HISS gives a (11-20) film of Ni2Ga2Al (about 8 Å thick (on the ordered crystal's own axes), with Sn for the outermost Al) a work function Φ of 4.83 eV.
GGA-PBEsol predicts that La₃N₆V₂ (101) [I4/mmm] (3.8 Å film) has a work function Φ of 2.60 eV.
SCAN+rVV10 gives a thin film exposing the (001) face of SrGe (strontium monogermanide) (about 10 Å thick, with Ca for the outermost Sr) (remark: doubtful) a work function Φ of 3.60 eV.
GGA-PBEsol gives HfN₅Ti₂V₂ (110) [I4/mmm] (4.2 Å film) a work function Φ of 2.96 eV.
r²SCAN predicts that In₃Se (101̄0) [R3̄m] (4.5 Å film) (remark: doubtful) has a work function Φ of 4.25 eV.
GGA-PBEsol gives the (100) surface of Ta2NbMo5 [I4/mmm] (11.2 Å film) a work function Φ of 4.60 eV.
r²SCAN gives AgAuMgY (110) [F4̄3m] (4.9 Å film) a work function Φ of 3.35 eV.
r2SCAN+D3(BJ)-ATM predicts that Ca₃GeIn₃Pd₂ (101̄0) [P6̄2m] (19.7 Å film) has a work function Φ of 3.03 eV.
HSEsol predicts that Rh₂Y₂Zn (010) [C2/c] (10.6 Å film) has a work function Φ of 3.31 eV.
GGA-PBEsol gives a thin film exposing the (111) face of In₃Yb (about 8 Å thick, with Sn for the outermost In) a work function Φ of 3.96 eV.
GGA-PBEsol gives AlMoTi₂ (110) [P4/mmm] (13.7 Å film) a work function Φ of 4.61 eV.
MS-B86bl predicts that Ni₂PSiY (100) [I4mm] (3.9 Å film) has a work function Φ of 3.78 eV.
BEEF-vdW predicts that a thin film exposing the (311) face of IrSn₂ (about 8 Å thick, with Ga for the outermost Sn) has a work function Φ of 4.69 eV.
BEEF-vdW gives CoGeV (100) [Pnma] (11.9 Å film) a work function Φ of 4.19 eV.
r²SCAN gives a thin film exposing the (100) face of Ir₂Mg₂Sr (about 11 Å thick (on the ordered crystal's own axes), with Co for the outermost Ir) a work function Φ of 3.41 eV.
r²SCAN predicts that LaPdSiZn₂ (100) [Imm2] (8.5 Å film) has a work function Φ of 3.36 eV.
GGA-PBEsol predicts that a thin film exposing the (100) face of Nb₃Ti₇ (about 13 Å thick (on the ordered crystal's own axes)) has a work function Φ of 3.82 eV.
LDA gives CuMgRhSn (110) [F4̄3m] (11.1 Å film) a work function Φ of 4.43 eV.
r²SCAN predicts that a (010) film of IrRhAl4 (about 7 Å thick (on the ordered crystal's own axes)) has a work function Φ of 4.54 eV.
r2SCAN+rVV10 gives the (0001) surface of Sc4Pd2Al [R-3m] (14.7 Å film) a work function Φ of 2.81 eV.
HSE06 gives a thin film exposing the (0001) face of AuCu₂Sn₄ (about 9 Å thick (on the ordered crystal's own axes), with In for the outermost Sn) (remark: doubtful) a work function Φ of 3.77 eV.
GGA-PBEsol predicts that PtTi (001) [Pnma] (5.4 Å film) has a work function Φ of 4.23 eV.
GGA-PBEsol predicts that Fe₅Pd₄Pt (101) [P4/mmm] (10.6 Å film) has a work function Φ of 4.60 eV.
HSE06 gives a thin film exposing the (110) face of RuV (about 13 Å thick) a work function Φ of 4.64 eV.